Calculated properties

Crystal, Space group, Case, Theory, Remark, Result
orthorhombic NiPdSi2, No. 26, +2% uniaxial strain along [001], r2SCAN, -, density of electronic states g(E) within roughly 0.2 eV on either side of the Fermi level 0.275 states/eV per atom
tetragonal tantalum dioxide, No. 141, -, PBEsol, -, density of electronic states g(E) within roughly 0.2 eV on either side of the Fermi level 0.225 states/eV per atom
TiNiGeSi, Pm, "+1.6% biaxial strain in the (001) plane, other dimensions held", PBE, -, density of electronic states g(E) within roughly 0.2 eV on either side of the Fermi level 0.628 states/eV per atom; energy relative to the unstrained structure 6.247 meV/atom; average in-plane stress (tensile positive) 4.089 GPa
tetragonal NbO6Pb2Sn, No. 99, -, LDA, -, density of electronic states g(E) within roughly 0.2 eV on either side of the Fermi level 0.166 states/eV per atom
WSiO4, F-43m, -, LAK, -, density of electronic states g(E) within roughly 0.2 eV on either side of the Fermi level 0.942 states/eV per atom
MnP-type nickel germanide, -, -2.4% biaxial strain in the (001) plane, PBEsol, -, density of electronic states g(E) within roughly 0.2 eV on either side of the Fermi level 0.340 states/eV per atom; energy relative to the unstrained structure 10.41 meV/atom; average in-plane stress (tensile positive) -5.574 GPa
CoNi4Cu5, P-6m2, -2.25% biaxial strain in the (0001) plane, PBE, doubtful, density of electronic states g(E) within roughly 0.2 eV on either side of the Fermi level 1.075 states/eV per atom; energy relative to the unstrained structure 14.39 meV/atom; average in-plane stress (tensile positive) -9.669 GPa
rhombohedral CoOPdTe, No. 160, -, r2SCAN, -, density of electronic states g(E) within roughly 0.2 eV on either side of the Fermi level 0.461 states/eV per atom; Fermi velocity averaged over the Fermi surface 4.749 10⁵ m/s; near-EF spin polarization -37.04 %; maximum local spin moment 2.374 μB
L10 AuCu, P4/mmm, at 6 GPa, LDA, -, density of electronic states g(E) within roughly 0.2 eV on either side of the Fermi level 0.309 states/eV per atom; Fermi velocity averaged over the Fermi surface 10.76 10⁵ m/s; ħω_p (directional average) 8.250 eV; Drude ħω_p (ab-plane component) 8.236 eV; unscreened plasma frequency along c 8.276 eV; directionally averaged resistivity–mean free path product 8.274 10⁻¹⁶ Ω m²
hexagonal Al6IrRh, No. 187, on the lattice of IrRhCu6, r2SCAN, -, density of electronic states g(E) within roughly 0.2 eV on either side of the Fermi level 0.229 states/eV per atom
monoclinic CGeSiSn, No. 8, -3% biaxial strain in the (001) plane, PBE, -, density of electronic states g(E) within roughly 0.2 eV on either side of the Fermi level 0.106 states/eV per atom; energy relative to the unstrained structure 17.64 meV/atom; average in-plane stress (tensile positive) -4.977 GPa
orthorhombic Mo2NbW3, No. 38, -, r2SCAN, -, density of electronic states g(E) within roughly 0.2 eV on either side of the Fermi level 0.416 states/eV per atom
cubic TaW, No. 221, -, r2SCAN, -, density of electronic states g(E) within roughly 0.2 eV on either side of the Fermi level 0.724 states/eV per atom; Fermi velocity averaged over the Fermi surface 6.812 10⁵ m/s
Pt2NiCu3, P-3m1, "+2% biaxial strain in the (0001) plane, other dimensions held", PBEsol, -, density of electronic states g(E) within roughly 0.2 eV on either side of the Fermi level 0.897 states/eV per atom; near-EF spin polarization -52.57 %; maximum local spin moment 0.764 μB
orthorhombic ClHOTi, No. 25, -, PBE, -, density of electronic states g(E) within roughly 0.2 eV on either side of the Fermi level 0.329 states/eV per atom; Fermi velocity averaged over the Fermi surface 2.439 10⁵ m/s; near-EF spin polarization 12.97 %; maximum local spin moment 0.972 μB
rhombohedral Lu2Y, No. 166, -, LAK, -, density of electronic states g(E) within roughly 0.2 eV on either side of the Fermi level 1.508 states/eV per atom; Fermi velocity averaged over the Fermi surface 2.656 10⁵ m/s
Pt2BeGa, Fm-3m, -, PBE, -, density of electronic states g(E) within roughly 0.2 eV on either side of the Fermi level 0.459 states/eV per atom; Fermi velocity averaged over the Fermi surface 7.331 10⁵ m/s
B2 IrAl, Pm-3m, -, r2SCAN+rVV10, doubtful, density of electronic states g(E) within roughly 0.2 eV on either side of the Fermi level 0.229 states/eV per atom
trigonal mercury sulfide, No. 152, at 4 GPa, LDA, -, density of electronic states g(E) within roughly 0.2 eV on either side of the Fermi level 0.394 states/eV per atom
Fe5Co4Mn, P4/mmm, -, LDA, -, density of electronic states g(E) within roughly 0.2 eV on either side of the Fermi level 1.118 states/eV per atom; near-EF spin polarization -34.82 %; maximum local spin moment 2.571 μB
L12 Ni3Pt, -, at 2 GPa, PBEsol, -, density of electronic states g(E) within roughly 0.2 eV on either side of the Fermi level 1.616 states/eV per atom; near-EF spin polarization -68.30 %; maximum local spin moment 0.711 μB
orthorhombic FeMnNiPt, No. 47, -3% uniaxial strain along [100], LDA, -, density of electronic states g(E) within roughly 0.2 eV on either side of the Fermi level 1.228 states/eV per atom; near-EF spin polarization -32.10 %; maximum local spin moment 3.096 μB
tetragonal CuFeOTe, No. 129, -, rev-vdW-DF2, -, density of electronic states g(E) within roughly 0.2 eV on either side of the Fermi level 0.902 states/eV per atom; near-EF spin polarization -59.45 %; maximum local spin moment 3.075 μB
cubic yttrium hexaboride, No. 221, +2.25% biaxial strain in the (111) plane, LDA, -, density of electronic states g(E) within roughly 0.2 eV on either side of the Fermi level 0.118 states/eV per atom; energy relative to the unstrained structure 5.637 meV/atom; average in-plane stress (tensile positive) 4.418 GPa